Calculated properties

According to r²SCAN, V6MnGa (P4/mmm, No. 123) has a crystallographic density Dx of 6.78 g/cm^3, an E_hull (compound itself excluded from the hull) of 90 meV/atom, a cohesion energy of 4.37 eV per atom and a density of states at the Fermi energy of 0.95 per eV per atom. According to r²SCAN with independent particles and HSE06's gap, at 589 nm, CsSb2S4 (P-1) has a birefringence Δn at 589 nm for a photon energy below the direct gap of 0.460 and a sub-direct-gap refractive index n(589 nm) of 3.20. At the r²SCAN level, Sc5BSe4 (R-3m) (spin-orbit: if heavy) shows a minimum over directions of the phonon-limited resistivity ρ at room temperature (r2SCAN, with SOC correction if any) of 64.56 micro-ohm cm, a ratio of worst-direction to best-direction resistivity in r2SCAN, after any SOC correction of 1.08, a Ziman resistivity ρe-ph at T = 77 K of 11.39 micro-ohm cm, a phonon-limited TCR at room temperature (r2SCAN, including any SOC correction) of 0.359 % per K, an electron Drude lifetime τD at room temperature from r2SCAN, with spin–orbit correction if any of 7.9 fs and an unscreened free-carrier plasma energy (r2SCAN meta-GGA, any SOC correction included) of 3.01 eV. According to r²SCAN, a Sc3TaRu4(314) slab (I4/mmm, No. 139) has a vacuum work function of 3.62 eV. According to r²SCAN, a SrZnBi2(105) slab (I4/mmm, No. 139) has a surface formation energy of 0.46 J m-2. According to r²SCAN, SmNi2Ge2 (I4/mmm, No. 139) has a formation enthalpy of -0.73 eV per atom. According to r²SCAN, a MoCo3(11-22) slab (P-6m2, No. 187) has a surface formation energy of 2.09 J m-2. At the an independent-particle absorption spectrum (r²SCAN, shifted to HSE06's gap) level, CuAl2AsSe2 (I-4m2, No. 119) shows a calculated absorption onset offset E_onset − Eg of 0.12 eV.